DFT results

We ran r2SCAN on Ni7GeP2 (I4/mmm) and found that its per-atom electron population of the occupied P(3p) states is 3.9 and its barycentre of the filled part of the P 3p band referenced to the Fermi energy is -5.91 eV.

We ran r2SCAN on La2MgAu4Zn3 (P-4m2) and found that its per-atom electron population of the occupied La(5d) states is 2.4, its barycentre of the filled part of the La 5d band referenced to the Fermi energy is -2.38 eV, its per-atom electron population of the occupied La(4f) states is 0.2, its barycentre of the filled part of the La 4f band referenced to the Fermi energy is -1.84 eV, its per-atom electron population of the occupied Au(5d) states is 9.7 and its barycentre of the filled part of the Au 5d band referenced to the Fermi energy is -4.92 eV.

We ran r2SCAN on W4Nb (#12) and found that its per-atom electron population of the occupied Nb(4d) states is 4.3, its barycentre of the filled part of the Nb 4d band referenced to the Fermi energy is -2.46 eV, its per-atom electron population of the occupied W(5d) states is 4.9 and its barycentre of the filled part of the W 5d band referenced to the Fermi energy is -2.81 eV.

We ran r2SCAN on Al3MnSr (#221) and found that its per-atom electron population of the occupied Mn(3d) states is 6.2, its barycentre of the filled part of the Mn 3d band referenced to the Fermi energy is -1.74 eV, its per-atom electron population of the occupied Al(3p) states is 2.3 and its barycentre of the filled part of the Al 3p band referenced to the Fermi energy is -2.31 eV.

When V2Ba2RbF11 (#139) is calculated with r2SCAN+U, the per-atom electron population of the occupied F(2p) states is 5.7 and the F 2p-band center vs. VBM (occupied states) is -4.69 eV.

When ZrTl2Cl5F (#107) is calculated with r2SCAN+rVV10, the per-atom electron population of the occupied Cl(3p) states is 5.4, the Cl 3p-band center vs. VBM (occupied states) is -1.51 eV, the per-atom electron population of the occupied F(2p) states is 5.5 and the F 2p-band center vs. VBM (occupied states) is -3.51 eV.

We ran r2SCAN on SnMn3Zr2 (#194) and found that its per-atom electron population of the occupied Sn(5p) states is 3.4 and its barycentre of the filled part of the Sn 5p band referenced to the Fermi energy is -3.27 eV.

When AlRh2LaCa (#44) is calculated with r2SCAN, the per-atom electron population of the occupied La(5d) states is 2.2, the barycentre of the filled part of the La 5d band referenced to the Fermi energy is -2.22 eV, the per-atom electron population of the occupied La(4f) states is 0.2, the barycentre of the filled part of the La 4f band referenced to the Fermi energy is -1.73 eV, the per-atom electron population of the occupied Rh(4d) states is 8.6 and the barycentre of the filled part of the Rh 4d band referenced to the Fermi energy is -2.27 eV.